DFT results

HfGe₂F₈ [C2/m]
functional: r2SCAN+rVV10
distance to the convex hull: 76 meV per atom
atomization energy per atom: 5.00 eV/atom
ρ: 4.80 g cm⁻³
formation energy per atom including spin-orbit coupling: -3.006 eV/atom